1. Ge$_{40}$As$_{10}$Sb$_{5}$Te$_{45}$ glass: r2SCAN with HSE06's shift (remark: a learned potential made the glass) n(1550 nm) 4.842
2. Ge$_{40}$Te$_{50}$Se$_{10}$ glass (at.%): r2SCAN with HSE06's shift (remark: a learned potential made the glass) n(1550 nm) 4.358
3. Si$_{31}$As$_{19}$Te$_{13}$Se$_{37}$ glass: r2SCAN with HSE06's shift (remark: a learned potential made the glass) n(1550 nm) 2.573
4. amorphous As21Si15Te64: r2SCAN with HSE06's shift (remark: a learned potential made the glass) n(1550 nm) 3.552